Simulation summary

## InSc₂YN₄ (No. 10)
r2SCAN results
atomic volume: 12.6 Å³ per atom

## Sn2Pb2GeSTe4 (Imm2), -0.5% biaxial strain in the (001) plane
SevenNet-l3i5 (machine-learned potential) results
atomic volume: 31.7 Å³ per atom

## PtCoMnNb (No. 47)
LDA results
lowest q = 0 optical phonon frequency ν_opt (minus sign if imaginary): 147.3 cm-1

## ordered Ta₄CoAl₀.₅Ga₀.₅ (No. 89), -1% equibiaxial strain in (001)
HISS results
atomic volume: 15.9 Å³ per atom

## As₂S₇ (No. 2), with the lattice vectors of P₂S₇
PBE0 results
calculated min. direct gap: 2.819 eV

## PtHfTe₄ (No. 10), with the lattice vectors of TiPtTe₄
PBEsol+SOC results
density of states within about 0.2 eV of the Fermi energy: 0.493 states/eV per atom

## HgCd₂Se₂Te (No. 156)
HSE06 results
calculated min. direct gap: 0.423 eV
hole eff. mass (directional harmonic avg.): 0.144 mₑ
median photon energy of the optical transitions: 4.331 eV

## RbZnInCl6 (P312)
HSE06 results
calculated min. direct gap: 5.251 eV
hole eff. mass (directional harmonic avg.): 2.277 mₑ

## Hf₃S₂SeTe₃ (No. 146)
r2SCAN+D3(BJ) results
atomic volume: 26.9 Å³ per atom

## SnGaIrCa (No. 36), under 1.5 GPa pressure
HSE06 results
calculated electronic band gap: 0.00 eV

## Rb₂TeO₂F₄ (No. 87), uniaxial strain ∥ [100]: -2.25%, transverse dimensions constant
evGW@r2SCAN results
calculated min. direct gap: 8.522 eV
median photon energy of the optical transitions: 18.86 eV

## InTi₄N₂S (No. 187), +2.4% equibiaxial strain in (112̄0)
PBEsol results
atomic volume: 13.3 Å³ per atom